Simulation summary

N2 Sc1 Zr1 (R-3m)
functional: r2SCAN meta-GGA
ω<sub>p</sub>,min over all directions: 6.30 eV
maximum plasma frequency over all directions: 6.53 eV
plasma frequency along the a axis: 6.53 eV
plasma frequency for light polarized along b: 6.53 eV
plasma frequency ω<sub>p</sub> along c: 6.30 eV
root mean square Fermi velocity: 8.79 10⁵ m/s